Calculated properties

* α-quartz SiO2(0001) with 9.7 OH per nm², all in geminal Si(OH)2 pairs, etch step (*O)2Si(OH)2 + HF(g) + HF(g) → (*O)SiF(OH)2 + *OH + HF(g) (HF breaking the Si-O back bond, with a second HF as the proton's relay), 1.44 nm² slab cell: r²SCAN+rVV10 (remark: the saddle covers only a later part of the step) zero-point vibrational energy correction to the barrier from the adsorbed state 0.03 eV, difference in zero-point vibrational energy between the transition state and the separated reactants 0.19 eV
* otherwise H-terminated Si(001)-(2×1), reaction GeH3* + H* → GeH2* + H2(g) (elimination from an adsorbed fragment; the group's H leaves with the other site's H, and its Ge atom bonds to that site) at the two atoms of one dimer (Si-GeH3 and Si-H), in-plane supercell area 2.36 nm²: r²SCAN+rVV10 (remark: the saddle may be that of another motion) ZPE contribution to the activation energy -0.16 eV